{"formula": "InGaZnO4 (R3m) with F on 1.56% of the O sites (7.7×10²⁰ cm⁻³)", "case": "crystal with Ga and Zn in separate layers, periodic array of neutral dopants, site beside 1 Ga and 3 Zn, at the undoped r2SCAN lattice, site symmetry 3m", "xc": "DFT (r2SCAN)", "remark": "not checked against measurements; another form is close in energy, and other methods may prefer it", "(c − c₀)/c₀ expected on cell optimisation [%]": 0.333, "lattice strain perpendicular to the c axis upon cell relaxation [%]": 0.090, "lattice strain Δa/a0 normalised by the number of dopant atoms per unit volume [Å^3]": 2.23, "calculated Eg(strained) − Eg(unstrained) for the dopant-induced lattice strain alone [eV]": -0.024}
{"formula": "gaseous ZrCl3(StBu)", "case": "name: (tert-butanethiolato)trichlorozirconium", "xc": "ωB97X-D3(BJ)", "zero-point vibrational energy (ZPVE) [eV]": 3.500}